Compound, Case, Method, Remark, Quadrupole coupling C_Q of ¹⁷O [MHz]
a-InGaZnO4 obtained at a quenching rate of 3 K ps⁻¹, "O atom (bonded to 2 In, 1 Ga and 1 Zn; 2.51 Å from the defect) at an O vacancy holding two H (charge 0; as two H on metals; the missing O was bonded to 2 In, 1 Ga and 1 Zn; nearest metals Ga at 1.7 Å, Zn at 2.0 Å, In at 2.2 Å, In at 2.6 Å and Zn at 3.3 Å)", HSE06 on r²SCAN geometries, such values missed their lab check; a learned potential made the glass, 2.36